Simulation summary

Formula & Case & Theory & Remark & Result \\
\hline
gaseous SnCl4 & name: tin tetrachloride & ωB97M-V//ωB97X-D3(BJ) & - & energy change on structural relaxation of the cation after vertical ionization -0.92 eV; negative-ion energy change on relaxing from the neutral's geometry -1.15 eV \\
gaseous RuMe & name: methylruthenium & ωB97M-V//ωB97X-D3(BJ) & a ground state's spin is unsure & energy change on structural relaxation of the cation after vertical ionization -0.03 eV \\
gaseous BCl2(OH) & name: dichloro(hydroxy)borane & ωB97M-V//ωB97X-D3(BJ) & - & energy change on structural relaxation of the cation after vertical ionization -0.49 eV \\
gaseous MnF4 & name: manganese tetrafluoride & ωB97M-V//ωB97X-D3(BJ) & - & energy change on structural relaxation of the cation after vertical ionization -0.84 eV; negative-ion energy change on relaxing from the neutral's geometry -1.28 eV \\
gaseous Rh(OH)3 & name: trihydroxorhodium & ωB97M-V//ωB97X-D3(BJ) & - & energy change on structural relaxation of the cation after vertical ionization -0.26 eV; negative-ion energy change on relaxing from the neutral's geometry -1.28 eV \\
gaseous SnHCl2 & name: dichlorohydridotin & ωB97M-V//ωB97X-D3(BJ) & - & energy change on structural relaxation of the cation after vertical ionization -1.02 eV; negative-ion energy change on relaxing from the neutral's geometry -0.71 eV \\
gaseous Ru(MeCp) & name: (methylcyclopentadienyl)ruthenium & ωB97M-V//ωB97X-D3(BJ) & - & energy change on structural relaxation of the cation after vertical ionization -0.11 eV \\
gaseous BMe3(NMe3) & name: trimethyl(trimethylamine)boron & ωB97M-V//ωB97X-D3(BJ) & - & energy change on structural relaxation of the cation after vertical ionization -1.17 eV \\
gaseous TeH(tBu) & name: (tert-butyl)hydridotellurium & ωB97M-V//ωB97X-D3(BJ) & - & energy change on structural relaxation of the cation after vertical ionization -0.05 eV \\
gaseous B(CF3)3 & name: tris(trifluoromethyl)borane & ωB97M-V//ωB97X-D3(BJ) & the ion is at best metastable & cation relaxation energy (E$_{rearranged}$ − E$_{neutral}$ geometry) -3.15 eV \\
gaseous AlH(NCO) & name: hydrido(isocyanato)aluminium & ωB97M-V//ωB97X-D3(BJ) & - & energy change on structural relaxation of the cation after vertical ionization -0.95 eV; negative-ion energy change on relaxing from the neutral's geometry -0.41 eV \\
gaseous Rh(dmae)2 & name: bis(2-dimethylaminoethoxo)rhodium & ωB97M-V//ωB97X-D3(BJ) & - & energy change on structural relaxation of the cation after vertical ionization -0.32 eV \\
gaseous Mg(tBu)Cl & name: (tert-butyl)chloromagnesium & ωB97M-V//ωB97X-D3(BJ) & - & energy change on structural relaxation of the cation after vertical ionization -0.72 eV; negative-ion energy change on relaxing from the neutral's geometry -0.55 eV \\
gaseous CaBr2 & name: calcium dibromide & ωB97M-V//ωB97X-D3(BJ) & - & energy change on structural relaxation of the cation after vertical ionization -1.11 eV; negative-ion energy change on relaxing from the neutral's geometry -0.19 eV \\
gaseous RuO2I2 & name: diiododioxoruthenium & ωB97M-V//ωB97X-D3(BJ) & - & cation relaxation energy (E$_{rearranged}$ − E$_{neutral}$ geometry) -0.37 eV; negative-ion energy change on relaxing from the neutral's geometry -0.42 eV \\
gaseous YCl2I & name: dichloroiodoyttrium & ωB97M-V//ωB97X-D3(BJ) & - & energy change on structural relaxation of the cation after vertical ionization -0.53 eV; negative-ion energy change on relaxing from the neutral's geometry -0.15 eV \\